| crystal | symmetry | case | theory | γ_surf [J/m²] |
|---|---|---|---|---|
| monoclinic Bi4RbSe7 | C2/m | (001)-oriented surface | r²SCAN+rVV10 | 0.38 |
| Sc4MgIn3 | Pmma | (010) surface | DFT (r2SCAN) | 1.25 |
| cubic AuSb | Fm-3m | (100)-oriented surface | DFT (r2SCAN) | 0.47 |
| rhombohedral Co8NbHf2Sc | R3m | (11-23)-oriented surface, without spin polarization | DFT (PBEsol) | 2.79 |
| monoclinic W2SrO6 | C2/m | (11-1)-oriented surface | DFT (r2SCAN) | 0.61 |
| BaAu2SiSe4 | I222 | (010) surface | DFT (r2SCAN) | 0.16 |
| tetragonal Zn2CdMgTe4 | I-4 | (103)-oriented surface | DFT (r2SCAN) | 0.46 |
| orthorhombic Tl9Ir4Er11 | Cmmm | (010)-oriented surface | DFT (r2SCAN) | 1.08 |